{"formula": "rutile SnO2", "sg": "P42/mnm", "case": "Ru on Sn's site, charge 0, spin 1, about D2h symmetry, nucleus: Ru with 6 O at 1.98 to 2.01 Å, part of the defect and with the most spin", "xc": "PBEsol on HSE06 geometries", "remark": "not checked against measurements", "C_Q(¹⁰¹Ru) [MHz]": 156}
{"formula": "2H-AlN", "case": "ruthenium-on-aluminum substitution (Ru_Al), charge -1, spin 1, about C3v symmetry, nucleus: Ru with 4 N at 2.11 to 2.13 Å, part of the defect and with the most spin", "xc": "r2SCAN on HSE06 geometries", "remark": "not checked against measurements; the ground state is unsure", "C_Q(¹⁰¹Ru) [MHz]": 185}